Simulation summary

We ran r²SCAN on V₂Ni₉Cu intermetallic in P4/mmm and found that its shear modulus is 101 GPa and its Young's modulus is 265 GPa.

When the lithium manganese sulfide LiMn₃S₆ in P-3m1 is calculated with r2SCAN+DMFT at 600 K with a fixed double counting, the magnetic ions' share of the states at the poorer edge of the gap by DMFT, taken as 0 if there is no gap or a wide band sets it is 0.00 %.